At the r2SCAN meta-GGA level, VCs₂Br₆ (Fm3̄m) (remark: doubtful: the run may have ended in a false, metastable or unconverged electronic or spin state) shows a density of electronic states g(E) within roughly 0.4 eV on either side of the Fermi level of 0.468 states/eV per atom, a DOS spin polarization near EF of 97.39 % and a highest spin moment of any atom of 1.198 μB.